- La2O6RhY in P2_1/c, F incorporated on the O sublattice (F_O), on the 4e position, fractional coordinates 0.15, 0.04, 0.26: r²SCAN with HSE06 band edges PL FWHM (300 K, hole capture, initial charge 0) 0.67 eV
- bulk 2H-tungsten disulphide, Fe diffusing interstitially, q=0, unpaired electrons: 2: DFT-r2SCAN migration barrier in the (0 0 1) plane 0.71 eV
- AgScP2Se6 in P-31c: r²SCAN+rVV10 with HSE06 band edges p-type doping limit above the VBM -0.07 eV
- monoclinic ZrO2 in P21/c, Al on Zr's site next to Y on Zr's site: DFT-r2SCAN complex binding energy (Al_Zr′ + Y_Zr′ ⇌ (Al_Zr-Y_Zr)′′, energy released on pairing) 0.08 eV
- m-hafnium dioxide, pair made of S incorporated on the O sublattice and Ta incorporated on the Hf sublattice (S_O–Ta_Hf): DFT-HSE06 (remark: a level of S_O–Ta_Hf may be missing) metastable ε(4+/3+) − E_v 0.69 eV, metastable E_c − ε(4+/3+) 4.99 eV, metastable ε(3+/2+) − E_v 2.22 eV, metastable E_c − ε(3+/2+) 3.46 eV, metastable ε(2+/+) − E_v 1.26 eV, metastable E_c − ε(2+/+) 4.42 eV
- Ta3VO8 in Cm: DFT-r2SCAN calculated band gap E_g 0.00 eV
- silicon, pair made of substitutional N and an interstitial O atom (N_Si–O_i): DFT-r2SCAN ε(+/0) − E_v 0.00 eV, acceptor ionization energy (0/−) 0.72 eV
- Cl8Cu2NaPa in P-1: r²SCAN+rVV10 volume per atom 25.3 Å³/atom